crystal & space group & system & theory & result \\
\hline
(112̄0)-oriented Rh1 S2 Te1 surface & R3̄m & 10.6 Å film & r²SCAN & WF 4.7 eV \\
Ba3In2Bi4 & - & (010) film, about 7 Å thick (on the ordered crystal's own axes), with Al for the outermost In & PBEsol & CBM depth below vacuum 3.0 eV \\